DFT results

Calculations on Ni_2 on unpassivated Si(100) p(2×2) (buckled-dimer reconstruction) (lowest in energy among the flat-lying isomers) with r2SCAN+rVV10 (remark: an atom lies within the surface; the lowest form lies wholly beneath the top layer; the flat form isn't level) yield a shortest Ni-Ni distance within the cluster of 3.25 Å, a shortest distance to a surface Si atom of 2.28 Å, a net Bader charge on the cluster of -0.52 e, a net Hirshfeld spin moment on the cluster of 0.0 μB and an adhesion energy against the free cluster frozen in this shape (positive if bound) of 8.08 eV.
Calculations on Ni_n (n = 2) on bare rutile-phase TiO2(110) (lowest in energy among the flat-lying isomers) with r2SCAN+rVV10 (remark: depends on the slab's thickness) yield a shortest Ni-Ni distance within the cluster of 2.39 Å, a shortest distance to a surface O atom of 1.98 Å, a net Bader charge on the cluster of 0.69 e, a net Hirshfeld spin moment on the cluster of 2.2 μB and an adhesion energy against the free cluster frozen in this shape (positive if bound) of 4.09 eV.